According to LDA, RuCo3GeSi3 [R3, #146] ((0001) in-plane biaxial strain of +1.5%) has a magnetic moment of 0.07 μB per atom.
At the GGA-PBEsol level, CoCu3 [Cmmm, #65] ((001) biaxial strain, ε∥ = +3%, ε⊥ = 0) shows a magnetic moment of 0.34 μB per atom.